At the SevenNet-l3i5 (machine-learned potential) level, Y2Ir6B [Fm-3m] shows a bulk modulus of 194 GPa.

At the DFT-HSE06 level, ScPtRh2 [P4/mmm] (at 10 GPa) shows a V/N of 14.3 A^3/atom.

According to DFT-r2SCAN, Ca$_2$CuO$_2$I [R-3m, no. 166] has a harmonic average of the effective mass of holes over crystal directions of 0.729 m_e.

According to DFT-r2SCAN, LiLuRuH$_6$ [F-43m, no. 216] has a ΔH$_f$ of -0.61 eV atom⁻¹.

At the PET-OMAD-S (machine-learned potential) level, CaTiN2 [Pmmn] shows a ΔH$_f$ of -1.56 eV atom⁻¹.

According to DFT-r2SCAN, Ta$_2$TiNb$_3$ [R-3m, no. 166] (remark: without LO-TO splitting) has a highest Γ-point phonon frequency of 361 1/cm.

At the mBEEF level, Pb4GeSn3 [P-43m] shows a density of states within about 0.2 eV of the Fermi energy of 0.165 states/eV per atom.

According to DFT-PBEsol, Ti5Mn3Ge4 [C2/m] has a total magnetic moment per atom of 0.33 μB per atom.

At the evGW0@PBEsol level, Mg2In3AlO8 [R-3m] (on the lattice of Cd2In3AlO8) shows a calculated lowest direct band-gap energy E$_{dir}$ of 3.454 eV.

According to WC, SrMg$_5$ [P6/mmm, no. 191] (same cell size and shape as SrIn$_5$) has a calculated band-gap energy of 0.00 eV.

According to PBEsol0, CrAlSe$_3$ [Cmc2$_1$, no. 36] has a total magnetic moment per atom of 0.60 μB per atom.

According to rSCAN, WSi3C4 [Amm2] (-1.5% biaxial strain in the (001) plane) has a density of states within about 0.2 eV of the Fermi energy of 0.228 states/eV per atom.

According to MGGAC, KPbSb [P6$_3$mc, no. 186] has a harmonic average of the effective mass of holes over crystal directions of 0.384 m_e.

According to PET-OMat-S (machine-learned potential), Cd$_5$S$_2$SeTe$_2$ [R3m, no. 160] has a c$_{44}$ of 13.17 GPa, a polycrystalline Poisson's ratio ν (Hill average) of 0.342, a v$_L$ (polycrystal) of 3.451 km s⁻¹, a transverse wave speed c$_T$ in a polycrystalline solid of 1.692 km s⁻¹ and a Θ$_D$ (elastic) of 180.5 K.

At the DFT-PBEsol level, Ti$_5$In [P-62m, no. 189] ((0001) biaxial strain, ε = +1%) shows a V/N of 17.5 A^3/atom.

At the DFT-PBEsol level, Ca2SiO4 [Fddd] shows an effective mass of electrons of 0.46 m_e.

At the SevenNet-l3i5 (machine-learned potential) level, In$_2$Al$_2$GaN$_4$As [Imm2, no. 44] shows a ΔH$_f$ of -0.41 eV atom⁻¹.

At the DFT-HSE06 level, TaTiHf2Nb2Si4 [P2/m] shows a V/N of 16.2 A^3/atom.

At the DFT-PBEsol level, Sn$_6$Si$_3$Ge [R3m, no. 160] (+1% axial strain along [11-20] at fixed cross-section) shows a calculated band-gap energy of 0.00 eV.

At the DFT-r2SCAN level, Ti$_2$PtAl$_3$ [R-3m, no. 166] shows a ΔH$_f$ of -0.73 eV atom⁻¹.

At the DFT-PBEsol level, ZrRhP [F-43m] shows a low-frequency dielectric constant of 21.8.

According to r2SCAN+SOC, Ba2LiAuAs2 [P-6m2] has a V/N of 27.3 A^3/atom.

According to r2SCAN+rVV10, SeS [P1] (-1.5% biaxial strain in the (010) plane) (remark: doubtful: it relaxed to a cell whose proportions differ from the given one's by over 8%) has an E(ε) − E(0) of 2.011 meV per atom and a mean in-plane stress σ$_∥$ (positive = tensile) of -0.835 GPa.

According to DFT-r2SCAN, YZnP [P-6m2, no. 187] has a density of states within about 0.2 eV of the Fermi energy of 0.120 states/eV per atom, a Drude ħω_p (rms average over x, y and z) of 1.911 eV, a ħω_p,ab of 2.019 eV, an intraband plasma frequency ω$_p$ (E ∥ c) of 1.672 eV, an orientation-averaged ρλ product of 75.82 10⁻¹⁶ Ω m² and an in-plane ρ$_0$ × λ (⊥ c) of 71.53 10⁻¹⁶ Ω m².